Y3C in Immm, (010) surface, 7.4 Å film by HSE12s -> computed band gap E_g 0.00 eV